compound & space group & system & measured & functional & remark & result \\
\hline
Ta2Cr3C2N3 & P3m1 & -0.75% biaxial strain in the (0001) plane & - & SCAN+rVV10 & - & density of states within about 0.2 eV of the Fermi level 0.228 states/eV per atom; energy relative to the unstrained cell 2.628 meV/atom; mean in-plane stress, positive in tension -5.773 GPa \\
tetragonal MnPtCu$_{2}$ & #123 & at 2.5 GPa & - & PBEsol & - & density of states within about 0.2 eV of the Fermi level 0.356 states/eV per atom; mean Fermi velocity 5.374 10⁵ m/s; spin polarisation near the Fermi level -26.83 %; largest spin moment on one atom 3.823 μB \\
Ge2SeTe & Pmn21 & +2.4% biaxial strain in the (010) plane & - & HSE06 & - & calculated smallest direct gap 1.174 eV \\
trigonal TaMoSi$_{2}$C$_{4}$ & #156 & P3m1 atomic arrangement with 10% mixed pairs & - & HSE06 & - & density of states within about 0.4 eV of the Fermi level 0.240 states/eV per atom \\
tetragonal SiGeS$_{4}$ & #82 & (100) biaxial strain, ε = -1% & - & r2SCAN & - & energy relative to the unstrained cell 1.219 meV/atom; mean in-plane stress, positive in tension -0.763 GPa \\
CdPb3SSe3 & Amm2 & Amm2 order & - & r2SCAN & - & onset of strong absorption (10 per μm) 1.886 eV; reflectance at 589 nm 45.59 %; refractive index at 589 nm 4.911; extinction coefficient at 193 nm 1.428 \\
rhombohedral Re$_{3}$PtS$_{4}$Te$_{4}$ & #160 & - & - & BEEF-vdW & - & calculated band gap 0.0 eV \\
orthorhombic Ta$_{2}$SiGe & #47 & - & - & rev-vdW-DF2 & - & volume 16 Å³/atom \\
Cd3HgZn4Se8 & R3m & at 4.5 GPa & - & HSE06 & - & calculated smallest direct gap 1.256 eV \\
Y2ScInN & P4/mmm & - & - & revTPSS & - & density of states within about 0.2 eV of the Fermi level 0.453 states/eV per atom \\
monoclinic Ga$_{2}$SeS & #8 & -3% [100] uniaxial strain, lateral dimensions fixed & - & r2SCAN+D3(BJ) & - & calculated band gap 1.2 eV \\
hexagonal ScHf$_{3}$C$_{2}$Te$_{2}$ & #187 & - & - & LDA & doubtful: it includes the strain energy of another functional's geometry & energy relative to the P3m1 order -0.605 meV/atom \\
cubic LuNi$_{6}$Se$_{8}$ & #225 & - & - & PET-OMat-S (machine-learned potential) & - & longitudinal speed of sound in a polycrystal 4.150 km/s; transverse speed of sound in a polycrystal 1.704 km/s; elastic Debye temperature 198.2 K \\
triclinic Ca$_{4}$TiN$_{4}$ & #2 & -3% [001] uniaxial strain, lateral dimensions fixed & - & r2SCAN & - & hole mass (harmonic mean over directions) 1.484 m_e; energy relative to the unstrained cell 6.569 meV/atom; uniaxial stress, positive in tension -4.171 GPa \\
monoclinic Li$_{2}$Ge$_{2}$Te$_{3}$ & #12 & - & - & HSE06 & - & calculated band gap 1.2 eV \\
tetragonal K$_{3}$In$_{2}$Br$_{5}$ & #139 & (100) biaxial strain, ε = -2.4% & - & HSE06 & - & calculated band gap 2.1 eV \\
rhombohedral Ca$_{2}$LaBiO$_{6}$ & #148 & - & - & DSH & - & calculated smallest direct gap 5.171 eV \\
SrRh2O6 & P-31m & - & - & MACE-MPA-0 (machine-learned potential) & - & shear modulus (Hill average) 31.21 GPa; Young's modulus (Hill average) 83.02 GPa; elastic constant C11 166.8 GPa; elastic constant C12 79.26 GPa; elastic constant C13 49.97 GPa; elastic constant C33 90.10 GPa \\
hexagonal VGe$_{2}$ (vanadium digermanide) & #180 & (11-20) biaxial strain, ε = +2.4% & - & GAM & - & density of states within about 0.2 eV of the Fermi level 0.721 states/eV per atom; energy relative to the unstrained cell 18.70 meV/atom; mean in-plane stress, positive in tension 8.945 GPa \\
TiCoRhSi & Cmmm & +1% biaxial strain in the (001) plane & - & PET-OMat-S (machine-learned potential) & - & energy relative to the unstrained cell 3.021 meV/atom; mean in-plane stress, positive in tension 3.743 GPa \\
orthorhombic CuAlSTe & #40 & - & - & MACE-MPA-0 (machine-learned potential) & - & volume 23 Å³/atom \\
C2H4N2Te2 & P21/c & - & - & LDA & doubtful & hole mass (harmonic mean over directions) 1.032 m_e \\
tetragonal CaCo$_{2}$Sn$_{2}$ & #139 & - & - & PBEsol & - & energy of formation -0.2 eV/atom \\
SiC & P3m1 & - & SiC (6H, P63mc): refractive index = 2.6 (visible range) & EV93 & - & onset of strong absorption (10 per μm) 4.779 eV; reflectance at 589 nm 21.43 %; refractive index at 589 nm 2.724; extinction coefficient at 589 nm 0.000; refractive index at 193 nm 3.975; extinction coefficient at 193 nm 1.594 \\